First-principles data

gaseous BCl3(OMe2)⁻, doublet, in loosely held pieces, anion of: trichloro(dimethyl ether)boron by ωB97X-D3(BJ) => shortest B-Cl distance 1.865 Å, B-O distance 1.413 Å
gaseous BCl3(OH2) by PBE0-D3(BJ) => shortest B-Cl distance (centre to ligand) 1.790 Å, longest B-Cl distance (centre to ligand) 1.820 Å, B-O distance (centre to ligand) 1.656 Å, intrinsic atomic orbital charge on the central B 0.19 e, Bader charge on the central B 2.08 e
gaseous BCl3(OMe2)⁺, doublet, cation of: trichloro(dimethyl ether)boron by ωB97X-D3(BJ) => shortest B-Cl distance (center to ligand) 1.751 Å, longest B-Cl distance (center to ligand) 1.867 Å, B-O distance 1.512 Å, smallest Cl-B-Cl angle 85 degrees, largest Cl-B-Cl angle 118 degrees, smallest Cl-B-O angle 109 degrees